DFT results

| Compound | Case | Theory | Remark | Result |
|---|---|---|---|---|
| near-interface oxygen vacancy in a-Al₂O₃/a-InGaZnO₄ | at a depth of 2.0 Å in amorphous Al₂O₃ from interface 1, with 2 Al and 1 In nearest neighbors, EF = E_VBM of a-InGaZnO₄, relative to molecular O₂ | HSE06 hybrid DFT | one site in one model; a lower structure may be missing; not checked against measurements | defect formation energy in charge state +2 -1.11 eV |
| nitrogen adatom on oxygen-precovered ruthenium (0001) (11.8 × 10¹⁴ O atoms/cm²) | lateral cell area: 1.02 nm² | r2SCAN+rVV10//rev-vdW-DF2 | the same calculation in rev-vdW-DF2 missed its lab check on clean surfaces | formation energy relative to NH₃(g) and H₂(g) 1.29 eV; ΔΔE_ads vs. clean surface (positive = weaker binding) 1.67 eV |
| oxygen interstitial (O_i) in amorphous In-Zn oxide with In:Zn = 5:1 | at a site where it rests at charge 0 as a peroxide ion, with O bonded to In at 2.19 Å, In at 2.20 Å, In at 2.64 Å, and O bonded to In at 2.13 Å, In at 2.29 Å, Fermi level at the conduction band minimum, against ½O2 | HSE06 hybrid DFT | a learned potential made the glass; not checked against measurements, and a related check on crystals missed; one site in one model | formation energy in charge state -2 0.30 eV |
| O_i in a-In-Ga-Zn-O (In:Ga:Zn = 2:3:1) | site geometry at q = 0: peroxide, O(1)–Ga 1.97 Å, O(1)–In 2.33, 2.58 Å, O(2)–In 2.29, 2.43 Å, EF = EC, ½O₂ reference | r2SCAN meta-GGA | a learned potential made the glass; not checked against measurements, and a related check on crystals missed; a single hole may be bound too weakly; one site in one model | formation energy in charge state -1 -0.21 eV |
| SiHF adsorbed on the Si-terminated NiSi₂(111) surface | - | r2SCAN+rVV10//rev-vdW-DF2 | the same calculation in rev-vdW-DF2 missed its lab check | E_f [HF(g)/SiH₄(g)/H₂(g) reference] -1.43 eV |
| PH2 adsorbed on Si-terminated Mo5Si3(110) | - | rev-vdW-DF2 | this method missed its lab check | formation energy relative to PH₃(g) and H₂(g) -1.83 eV |
| Cl on O's site in amorphous In-Ga-Zn oxide (In:Ga:Zn = 3:1:1) | at an O site originally bonded to Ga at 1.87 Å, In at 2.18 Å, In at 2.25 Å, In at 2.30 Å, Fermi level at the conduction band minimum, against ½Cl2 and ½O2 | HISS | a learned potential made the glass; not checked against measurements; one site in one model | formation energy in charge state +1 3.04 eV |
| cyclo[C(CHCH₂)CHCHCHCH] adsorbate on CsCl-type RuSi(110), Ru/Si-terminated | - | rev-vdW-DF2 | this method missed its lab check | formation energy relative to CH₄(g) and H₂(g) 6.94 eV |
| AlH(N(CH₃)₃)/W(110) | - | rev-vdW-DF2 | this method missed its lab check | E_form using solid Al and CH₄, NH₃ and H₂ gases as references -0.07 eV |
| oxygen interstitial in melt-quenched amorphous InGaZnO₄ (270 K/ps) | at a site where it rests at charge 0 as a peroxide ion, with O bonded to Zn at 1.91 Å, Ga at 2.05 Å, and O bonded to Ga at 1.98 Å, Zn at 1.99 Å, Fermi level at the conduction band minimum, against ½O2 | HSE06 hybrid DFT | a learned potential made the glass; not checked against measurements, and a related check on crystals missed; one site in one model | formation energy in charge state 0 0.91 eV; formation energy in charge state -2 -1.28 eV |
| cyclo[CH(SiI2)CHCHCHCH] adsorbed on Si-terminated PtSi(011) (axes b < a < c) | - | rev-vdW-DF2 | this method missed its lab check | E_f (vs. HI(g), SiH₄(g), CH₄(g), H₂(g)) 1.84 eV |
| oxygen interstitial (O_i) in amorphous In-Zn oxide with In:Zn = 2:1 | at a site where it rests at charge 0 as a peroxide ion, with O bonded to Zn at 2.02 Å, In at 2.31 Å, and O bonded to In at 2.12 Å, Zn at 2.15 Å, Zn at 2.16 Å, Fermi level at the conduction band minimum, against ½O2 | HSE06 (relaxed in HSE06) | a learned potential made the glass; not checked against measurements, and a related check on crystals missed; one site in one model; a lower form of another sort isn't counted | formation energy in charge state -1 0.85 eV |